| compound | space group | system | method | result | observed |
|---|---|---|---|---|---|
| Al3In2NP4 | No. 160 | - | PET-MAD-S 1.6 (machine-learned potential) | cell volume per atom 20.3 Å³ per atom | - |
| WNbS4 | No. 8 | [001] axis strained uniaxially by +0.8% | GFN1-xTB (tight binding) | cell volume per atom 16.4 Å³ per atom | - |
| inverse spinel Fe3O4 | - | - | PBEsol | density of states within about 0.4 eV of the Fermi energy 0.497 states/eV per atom; spin polarization near the Fermi level -65.25 %; largest local magnetic moment (spin contribution) 3.480 Bohr magnetons | ordered moment 3.82 μB (single crystal, for Fe, 298 K, A (tetrahedral) site, 1.2% Ti, room temperature uncertain) |
| Co2MoTi | No. 225 | - | PET-OMat-S (machine-learned potential) | compression modulus 174 GPa | - |